polar orthorhombic HfO₂ (space group Pca2_1) with 6.25% of the cations replaced by Sc and 6.25% by V, zero stress, one Hf₂₈Sc₂V₂O₆₄ special quasirandom structure (SQS)
functional: LDA
mean static permittivity (at fixed strain): 25.2
static permittivity along the long axis a (at fixed strain): 22.9
static permittivity along b (at fixed strain): 27.5
static permittivity along the polar axis c (at fixed strain): 25.1